DFT results

boron-doped wurtzite GaN (16.7% of cation sites), (0001) film at +3% biaxial strain, one quasi-random Ga40B8N48 cell by DFT-LDA (remark: not checked against measurements) → ε_⊥(0) relative to c at fixed strain 11.21, ε_∥(0) for E ∥ c at fixed strain 11.25
wurtzite GaN with Gd on 16.7% of the cation sites, (0001) film at 0% biaxial strain, one quasi-random Ga40Gd8N48 cell by r2SCAN meta-GGA (remark: not checked against measurements) → ε_⊥(0) relative to c at fixed strain 10.92, ε_∥(0) for E ∥ c at fixed strain 12.74
wz-ZnO:Li,Sc with 16.7% Li and 16.7% Sc as percentages of all cation sites, stress-free, one quasi-random Zn32Li8Sc8O48 cell by DFT-LDA (remark: not checked against measurements) → ε_⊥(0) relative to c at fixed strain 9.27, ε_∥(0) for E ∥ c at fixed strain 13.80
w-Al0.75Sc0.25N:(Zn,O) with Zn substituting 4.17% of cations and O substituting 4.17% of anions, stress-free, one quasi-random Al34Sc12Zn2N46O2 cell by r2SCAN+rVV10 → ε_⊥(0) relative to c at fixed strain 9.17, ε_∥(0) for E ∥ c at fixed strain 12.08